Crystal & System & Method & Remark & Fermi level above the amorphous Y$_2$O$_3$ VBM at which charge states +1 and -1 have equal formation energy [eV] & E$_C$ − E$_t$ (+1/-1, a-Y$_2$O$_3$) [eV] & Fermi level above the amorphous SiO$_2$ VBM at which charge states +1 and -1 have equal formation energy [eV] & E$_C$ − E$_t$ (+1/-1, a-SiO$_2$) [eV] \\
\hline
hydrogen interstitial close to the amorphous Y$_2$O$_3$/amorphous SiO$_2$ interface & 1.3 Å inside a-SiO$_2$ from interface 1, coordinated by 1 O (q = +1) or 1 Si (q = -1) & HSE06 & one site in one model; includes a wider rearrangement of the stack; not converged with the cell's size; this method missed its lab check & 3.16 & 1.99 & 4.58 & 2.89 \\